DFT results

1. NbHf2S3Te3 (space group #156), Ta substitutional on Nb (Ta_Nb), on 1 of 4 sublattice sites: r²SCAN+D3(BJ) substitution energy 0.15 eV
2. Sr2Pt4Zn3Ga (space group C222), Au substituting for Zn (4-fold site), 1 in 9: MS-B86bl (remark: doubtful: it includes the strain energy of another functional's geometry) substitution energy 0.61 eV
3. CrAu12In3 (space group P4/mmm), Cd substituting for In (site 1 of 2), 1 in 6: SevenNet-l3i5 (machine-learned potential) substitution energy 0.00 eV
4. HgRbCsTe (space group #216), Se substitutional on Te (Se_Te), on 1 of 8 sublattice sites: PBEsol substitution energy -0.06 eV
5. SnPt2Si2 (space group #194), Al substitutional on Sn (Al_Sn), on 1 of 8 sublattice sites: BEEF-vdW substitution energy -0.67 eV
6. Al3Ga5P5As3 (space group #6), Si substitutional on P (Si_P) (site 5 of 5), on 1 of 10 sublattice sites: PBEsol substitution energy 1.23 eV
7. MnGaGe (space group P4/nmm), Cr substituting for Mn, 1 in 8: SCAN+rVV10 (remark: doubtful: it includes the strain energy of another functional's geometry) substitution energy -0.08 eV
8. ordered HgS0.125Te0.875 (space group #42), Al substitutional on Hg (Al_Hg) (site 2 of 4), on 1 of 16 sublattice sites: r²SCAN (remark: doubtful) substitution energy -0.48 eV
9. ZnIrLa (space group #157), Ga substitutional on Zn (Ga_Zn), on 1 of 9 sublattice sites: PBEsol substitution energy -0.59 eV
10. L11 CuAu, Cd substitutional on Au (Cd_Au), on 1 of 16 sublattice sites: HSE06 substitution energy -0.18 eV
11. CaLaPdCu (space group F-43m), Ba substituting for La, 1 in 8: HSE06 (remark: doubtful) substitution energy 0.71 eV
12. InSc3S (space group #166), Bi substitutional on In (Bi_In), on 1 of 7 sublattice sites: PBEsol substitution energy 0.27 eV